When a (100)-oriented orthorhombic TiHfN surface (Cmmm) (13.9 Å film) is calculated with revPBE, the density of states within about 0.2 eV of the Fermi level is 0.606 states/eV per atom.

When a (11-20)-oriented trigonal GaIn2As2Sb surface (P3m1) (8.6 Å film) is calculated with PBEsol, the calculated band gap is 0.85 eV.

When Mg3Sn2PbS3Se3 (Cm) is calculated with PBE0@PBE, the calculated band gap is 1.64 eV.

We ran LDA on the neutral Mg vacancy (VMg) in magnesium monoxide (32-atom cell, O-rich) (remark: doubtful: it includes the strain energy of another functional's geometry) and found that its formation energy is 2.96 eV.

When the (110) surface of FeMn (Pm-3m) (5.9 Å film) is calculated with PBEsol, the surface energy is 3.15 J/m2.

We ran PBE+D3(BJ) on a freestanding sheet of monoclinic SnTaS4 (P2/m) (2 layers) and found that its work function is 5.54 eV.

We ran PET-OMat-S (machine-learned potential) on monoclinic Al3Ag (C2/m) and found that its volume is 16.9 Å³/atom.

We ran HSE06@PBE on a freestanding sheet of hexagonal ordered InSe0.5S0.5 (P63mc) (3 layers) and found that its calculated band gap is 1.56 eV.

We ran PBE on a (100)-oriented tetragonal CaSrNa5P3 surface (I-4m2) (7.4 Å film) (remark: doubtful: the cell's symmetry or starting geometry may have kept it from a lower structure) and found that its calculated band gap is 0.00 eV.

When a (11-20)-oriented surface of rhombohedral potassium hexafluoroarsenate(V) (R-3) (3.7 Å film) is calculated with PET-MAD-S 1.6+D3(BJ) (machine-learned potential), the surface energy is 0.21 J/m2.

We ran r²SCAN on RuNiSi4 (P4/mmm) and found that its density of states within about 0.2 eV of the Fermi level is 0.359 states/eV per atom.

When the (11-20) surface of wurtzite MgTe (P63mc) (9.2 Å film) is calculated with PET-OMAD-S+D3(BJ) (machine-learned potential), the surface energy is 0.50 J/m2.